Calculated properties

1. GeK3 [P1], wavelength: 555, thickness: 200: r2SCAN meta-GGA 555 nm reflectivity contrast between light polarizations 2 points
2. BaC3F [P-3m1]: r2SCAN meta-GGA 555 nm reflectivity contrast between light polarizations 72 points
3. CaP4Th3 [Pm-3m]: r2SCAN meta-GGA 555 nm reflectivity contrast between light polarizations 0 points
4. HfN8Sc5Ti2 [P2/m]: r2SCAN meta-GGA 555 nm reflectivity contrast between light polarizations 1 points